Computed values

Q: What does r2SCAN meta-GGA give for interstitial C near the interface of SiO2 with the polar 4H-SiC faces, (0001) and (000-1) (0.6 Å into the amorphous SiO2 from interface 2, the C face, (000-1), of 4H-SiC against SiO2, bonded to 1 C + 2 O at charge +2, bonded to 1 C + 1 H + 1 O + 1 Si at charge -2) (remark: one site in one model; one charge is only metastable; includes a wider rearrangement of the stack; the same calculation in HSE06 missed its lab check)?
A: The Et − Ev (+1/0), 4H-SiC is -0.02 eV and the Et − Ev (0/-1), 4H-SiC is 3.07 eV.